| formula | space group | system | method | result |
|---|---|---|---|---|
| monoclinic La$_{4}$OsRhFe$_{2}$Si$_{8}$ | Cm | (001)-plane biaxial strain: +1% | r2SCAN meta-GGA | longest distance from Rh to its first shell of neighbours 2.402 Å; strain normal to the (001) plane -0.822 % |
| orthorhombic BaSrRhH$_{5}$ | Imm2 | -1.2% strain applied along the [100] axis | HSE06 hybrid DFT | longest distance from Rh to its first shell of neighbours 1.811 Å; mean transverse strain 0.322 % |
| orthorhombic Rh$_{5}$Cu$_{2}$ | Immm | +2.4% strain applied along the [001] axis | r2SCAN meta-GGA | longest distance from Rh to its first shell of neighbours 2.734 Å; mean transverse strain -0.768 % |
| orthorhombic IrRh$_{3}$Al$_{12}$ | Imm2 | - | r2SCAN meta-GGA | longest distance from Rh to its first shell of neighbours 2.801 Å |
| orthorhombic TaRh$_{5}$ | Cmmm | (010)-plane biaxial strain: -0.5% | r2SCAN meta-GGA | longest distance from Rh to its first shell of neighbours 2.784 Å; strain normal to the (010) plane 0.473 % |
| monoclinic WCo$_{4}$Rh$_{4}$ | Cm | (100)-plane biaxial strain: +1% | DFT (PBEsol) | longest distance from Rh to its first shell of neighbours 2.695 Å; strain normal to the (100) plane -0.615 % |
| RhCoRu2Ni2 | Cm | at 4 GPa | DFT (PBEsol) | longest distance from Rh to its first shell of neighbours 2.629 Å; change in volume -1.407 % |
| orthorhombic HRhS$_{2}$ | Pmn2$_{1}$ | (010)-plane biaxial strain: +1.6% | HSE06+D3 | longest distance from Rh to its first shell of neighbours 2.408 Å; strain normal to the (010) plane -1.819 % |
| orthorhombic ScRh$_{4}$In$_{3}$ | Pmmm | - | r2SCAN meta-GGA | longest distance from Rh to its first shell of neighbours 3.356 Å |
| orthorhombic CrRh | Pmma | - | r2SCAN meta-GGA | longest distance from Rh to its first shell of neighbours 2.736 Å |
| orthorhombic RhSn$_{2}$ | Cmce | -1% strain applied along the [100] axis | r2SCAN meta-GGA | longest distance from Rh to its first shell of neighbours 2.887 Å; mean transverse strain 0.283 % |